When SiH2(NEt2)2 adsorbed on amorphous Al2O3 with 7.2 F per nm² (molecular adsorbate, areal density 0.45 nm⁻²) is calculated with RPBE-D3//r²SCAN+rVV10 (remark: not checked against measurements; one small patch, and a learned potential made the glass; the surface is metastable, as it has a lower form), the electronic adsorption energy ΔE_ads, exothermic negative is -1.79 eV.

When a symmetric Σ7 (321)[-111] tilt grain boundary in NiAl (CsCl structure) decorated with Co on Ni sites (boundary loaded with 1.09 solute atoms per nm²) is calculated with RPBE (remark: not checked against measurements), the segregation energy from the same sort of site in bulk NiAl (negative if bound) at the most stable site is -0.07 eV.

We ran HISS on N on O's site near the interface of amorphous Al2O3 on amorphous InGa3Zn2O8 (0.7 Å into the amorphous Al2O3 from interface 1, at a site bonded to 3 Al, Fermi level at the VBM of amorphous InGa3Zn2O8, against N2 molecules and O2 molecules) (remark: one site in one model; not checked against measurements) and found that its formation energy of the 0 charge state is 5.30 eV and its formation energy of the -1 charge state is 8.07 eV.

When a complex of a Si-site vacancy and a S-on-O substitution in low quartz (O2Si) (lowest-energy configuration for each charge state) is calculated with DD-r²SCAN (remark: not checked against measurements), the (2-/0) level relative to the valence band maximum is 7.18 eV.

When an SnS-type monolayer of PbSnSSe (Sn and Se above, Pb and S below) (uniform polarization reversal at fixed lattice, s is the path length over all atoms) is calculated with r²SCAN+rVV10 (remark: not checked against measurements), the energy at s = 0.05 Å relative to the initial state is 0.8 meV per 4-atom cell, the energy at s = 0.11 Å relative to the initial state is 2.7 meV per 4-atom cell, the energy at s = 0.17 Å relative to the initial state is 4.2 meV per 4-atom cell, the energy at s = 0.22 Å relative to the initial state is 4.4 meV per 4-atom cell and the energy at s = 0.24 Å relative to the initial state is 4.4 meV per 4-atom cell.

When the gas-phase protolysis Rh(EtCp)(cod) + HCOOH → Rh(HCOO)(cod) + EtCpH (EtCpH: 1-ethylcyclopentadiene, cod: 1,5-cyclooctadiene) is calculated with r²SCAN-D4//ωB97X-D3(BJ) (remark: the same calculation in ωB97M-V missed its lab check on activation energies; part of the path wasn't followed, so the barrier may be higher), the ΔH‡(298 K) relative to separated reactants on the singlet surface is 71.9 kJ mol⁻¹.

We ran HSE06 on a complex of the vacancy and a substitutional Ge dopant in cubic diamond (C) (charge 0, spin 1, about D3d symmetry, nucleus: Ge with 6 C at 2.02 to 2.03 Å, part of the defect, 2.02 Å from the atom with the most spin) (remark: the isotropic part lacks core polarization) and found that its a_iso(⁷³Ge) is 58.0 MHz and its ⁷³Ge anisotropic hf coupling A_aniso (A∥ = A_iso + 2A_aniso) is -0.95 MHz.

When the reaction CH3CH2NHCH3* → CH3CHNHCH3* + H* on Co/Si-terminated CoSi2(110) is calculated with rev-vdW-DF2, the breaking C-H bond distance at the TS is 1.50 angstrom, the transition-state imaginary-mode wavenumber with immobile slab atoms, sign dropped is 821 cm⁻¹, the net Bader charge on the adsorbate in the activated complex is -0.22 e and the ZPE correction to E_a,fwd is -0.17 eV.

We ran r²SCAN+rVV10 on the reaction N2H4(g) → N2H3* + H* (dissociative adsorption; N2H3 goes to the Al adatom and H to the N rest atom) at an adatom and the nearest rest atom (bare Al and bare N) on clean AlN(000-1)-(2×2) surface with Al adatoms (cell cross-section 1.00 nm² parallel to the surface) (remark: not checked against measurements) and found that its adsorption energy before reaction (negative if bound) is -2.25 eV and its energy change on going from the separated reactants to the product is -3.15 eV.

We ran r2SCAN on 1.4×10²¹ cm⁻³ Be-doped GaAlAs2 (P-4m2 host, Ga-site dopant fraction 12.5%) (long-range-ordered alloy, regularly spaced neutral dopants, constrained to the pristine r2SCAN cell, no SO coupling) (remark: not checked against measurements) and found that its shift of the valence band maximum on doping, referenced to the host atomic cores is 0.096 eV, its band-unfolding weight of the VBM state is 99 %, its Be character at the top of the valence band is 1.2 %, its CBM shift upon doping, with host-core alignment is 0.173 eV, its remaining spectral weight at the bottom of the conduction band is 96 % and its atom-projected weight of Be at the conduction band edge E_C is 2.0 %.

We ran RPBE//rev-vdW-DF2 on MoO2Br2* + H* -> MoO2Br* + HBr* on Mo/Si-terminated tetragonal MoSi2 (110) (remark: this method puts whole depositions too far uphill) and found that its reaction energy with each species adsorbed separately is 1.13 eV.

We ran r²SCAN+rVV10 on (0001)-oriented wurtzite Al0.67Sc0.33N between short-circuited titanium-terminated TiN(111) electrodes (8 cation planes thick, ordered alloy with zigzag chains of the rarer cation, rock-salt TiN strained to fit the film, single domain, with Mg in place of all the outermost cations at its top interface, polarized away from the top interface, planes counted from the interface that the polarization points away from) (remark: not checked against measurements; the electrode is strained by up to 5.6%) and found that its cation ⟨q_Bader⟩ in cation layer 7 is 2.24 e and its cation ⟨q_Bader⟩ in cation layer 8 is 1.77 e.